Calculated properties

- monoclinic ZrO2 (space group P21/c), Al on Zr's site next to interstitial H, charge -1, spin 1/2, about C1 symmetry, nucleus: Zr with 7 O at 2.03 to 2.31 Å, 3.92 Å from the atom with the most spin: DD-PBE0 on HSE06 geometries (remark: hardly checked against measurements for such a metal; this charge is never the stable one; the orbital term is left out, and may be large; the isotropic part lacks core polarization) axial hyperfine parameter b of ⁹¹Zr (defined by A∥ = a + 2b) 0.93 MHz